formula & symmetry & theory & result & observed \\
\hline
Co2NbSi & Fm-3m & DFT-r2SCAN & total magnetic moment per atom 0.73 μB per atom & - \\
Al2SiO5 & C2/m & DFT-r2SCAN & compression modulus 206 GPa & Al2SiO5 (sillimanite, Pnma): bulk modulus 170.8 GPa (298 K, adiabatic, isotropic average) \\
tetragonal Hf-In-Ga compound HfInGa₂ & I4/mmm, No. 139 & DFT-r2SCAN & volume per atom 18.4 Å³ per atom & - \\
cubic Fe-Ir compound FeIr & Pm3̄m, No. 221 & DFT-r2SCAN & formation energy -0.20 eV atom⁻¹ & - \\